{"compound": "C on O's site near the interface of amorphous SiO2 on amorphous InGaZnO4 (model 2)", "system": "6.6 Å into the amorphous InGaZnO4 from interface 1", "method": "HISS", "remark": "one site in one model; shallow levels aren't counted; includes a wider rearrangement of the stack", "stable charge state at the VBM of amorphous InGaZnO4 [e]": 4, "defect charge state with the Fermi level at the conduction band edge of amorphous InGaZnO4 [e]": -2}
{"compound": "defect complex V_O + 2 H near the heterointerface of an amorphous Al2O3 film on amorphous InGaZnO4", "system": "5.1 Å into the amorphous Al2O3 from interface 1", "method": "HSE06", "remark": "one site in one model; shallow levels aren't counted; the passivant doesn't stay bonded at the defect", "stable charge state at the VBM of amorphous InGaZnO4 [e]": 4, "defect charge state with the Fermi level at the conduction band edge of amorphous InGaZnO4 [e]": 2}